Calculated properties

| compound | space group | system | method | remark | mean electron mass [m_e] | experiment |
|---|---|---|---|---|---|---|
| Al3P2As | Pmm2, orthorhombic | shear strain of +1.2% between the [001] and [100] directions | DFT-PBEsol | - | 0.30 | - |
| InGaO3 | R-3 | +2.4% biaxial strain in the (0001) plane, other dimensions held | GLLB-SC | - | 0.23 | - |
| SnSi3O8 | P3 | - | DFT-PBEsol | - | 0.75 | - |
| MnS | R-3m, rhombohedral | - | MS2 | - | 0.76 | - |
| CuAgS | Pnma, orthorhombic | uniaxially strained by +1.5% along [010], zero transverse strain | DFT-PBE | doubtful | 0.87 | - |
| CuAgBr2 | R3m, rhombohedral | +2.25% uniaxial strain parallel to [0001] | GFN1-xTB (tight binding) | - | 0.53 | - |
| ZrSi3O8 | C2/m | - | DFT (r2SCAN) | - | 1.30 | - |
| NaNS2 | Imm2, orthorhombic | - | rSCAN | - | 1.63 | - |
| AlGa3O6 | Cm, monoclinic | -1.5% uniaxial strain parallel to [001] | DFT-PBEsol | - | 0.27 | - |
| LiC | Immm, orthorhombic | - | DFT (LDA) | - | 0.54 | - |
| Sc3BiSe3Te3 | - | two-dimensional (2D) nanosheet | rSCAN | - | 0.87 | - |
| RuTiTe | F-43m, cubic | +4.5% biaxial strain in (111), no Poisson relaxation | DFT-PBEsol | doubtful | 0.36 | - |
| AsAlO3 | R3m, rhombohedral | pressure: 6 GPa | DFT-PBE | - | 0.68 | - |
| PbZnZr2O6 | P4/mmm | - | DFT-PBEsol | doubtful: the gap is so narrow that the bands may be inverted | 0.39 | - |
| Nb2O5 | P21/m | +2.4% uniaxial strain along [100], other dimensions held | optB88-vdW | doubtful | 1.00 | Nb2O5 (α): electron mass 4 m_e (oxygen-deficient, n-type, Seebeck effect) |
| Mg3CdS3Te | P3m1, trigonal | - | DFT-PBEsol | - | 0.20 | - |